According to r²SCAN, ScB<sub>2</sub>C [P4<sub>2</sub>/mbc] has a theoretical band gap of 0.00 eV. At the HSE06 level, MgLi<sub>2</sub>SiTe<sub>2</sub>Se<sub>2</sub> [Pc] shows a theoretical band gap of 2.83 eV. At the HSE06 level, Sr2Ga2Ge2O [P63/mmc] shows a theoretical band gap of 0.65 eV. At the HSE06 level, ZnGe2F6 [Pmn21] shows a theoretical band gap of 5.78 eV. At the r²SCAN+rVV10 level, Sc<sub>3</sub>AsS<sub>3</sub> [Pm-3m] shows a theoretical band gap of 0.06 eV. At the r²SCAN level, Y<sub>3</sub>Si<sub>4</sub> [Cmcm] shows a theoretical band gap of 0.00 eV. According to HSE06, TaAlSrBaO<sub>6</sub> [F-43m] has a theoretical band gap of 5.25 eV. According to HSE06, Ca<sub>3</sub>V<sub>12</sub>O<sub>32</sub>B [P1] has a theoretical band gap of 1.85 eV. At the HSE06 level, Nb<sub>3</sub>LaO<sub>9</sub> [P2<sub>1</sub>2<sub>1</sub>2<sub>1</sub>] shows a theoretical band gap of 3.66 eV. Experiment gives Nb3LaO9 (perovskite) a band gap of 3.22 eV. According to HSE06, CaSrNaSiO<sub>4</sub>F [P2<sub>1</sub>/c] has a theoretical band gap of 5.98 eV. At the r²SCAN level, TcAg<sub>18</sub>OI<sub>4</sub>F<sub>16</sub> [P2/m] shows a theoretical band gap of 0.44 eV. According to HSE06, Ta<sub>3</sub>AgBa<sub>4</sub>O<sub>12</sub> [R-3m] has a theoretical band gap of 3.46 eV.